Simulation summary

25 nm grain size Ag–0.15% Sn with Σ5(310) CSL boundaries by our DFT code (PBE) with saddles → activation energy for Ag diffusion at the annealed coverage 0.333 eV, grain-interior solute concentration 0.136 at%, ΔE (segregation) -0.175 eV
40 nm grain size Ag–0.14% Cu with Σ5(310) CSL boundaries by VASP (PBEsol) with Borisov's relation → activation energy for Ag diffusion at the annealed coverage 0.331 eV, grain-interior solute concentration 0.122 at%, ΔE (segregation) -0.227 eV
200 nm grain size Ag–1% Si with Σ5(310) CSL boundaries by VASP (PBEsol) with Borisov's relation → activation energy for Ag diffusion at the annealed coverage 0.576 eV, ΔE (segregation) -0.427 eV
1% Ca-doped Ag with 200 nm grains and Σ5(100) twist GBs by VASP (PBEsol) with Borisov's relation → activation energy for Ag diffusion at the annealed coverage 0.810 eV, ΔE (segregation) -0.577 eV